PET-OMAD-S (machine-learned potential) predicts that SiSO (I212121) (remark: doubtful: the cell and its end members may not have kept one structure) has an energy of mixing ΔE<sub>mix</sub> (reference states: SiS<sub>2</sub> and SiO<sub>2</sub>, both in space group I-42d) of 89.10 meV atom⁻¹.